Calculated properties

Within r²SCAN, KTlBr2 [R-3m] (on the lattice of KTlI2) is found to have a G_H of 4.85 GPa, a VRH-averaged elastic modulus E of 11.40 GPa, an elastic stiffness coefficient c11 of 12.23 GPa, an elastic stiffness coefficient c12 of 2.55 GPa and an elastic stiffness coefficient c13 of 2.57 GPa.
Within GFN1-xTB (tight binding), ordered PbS0.25Se0.5Te0.25 [No. 67] is found to have a G_H of 44.88 GPa, a VRH-averaged elastic modulus E of 117.0 GPa, a frequency of the highest optical mode at Γ in the computed cell of 238.4 cm-1, an E − E(I-4m2 ordering) of -13.32 meV atom⁻¹, a ν_H of 0.303 and a longitudinal acoustic velocity (polycrystalline average) of 4.204 km s⁻¹.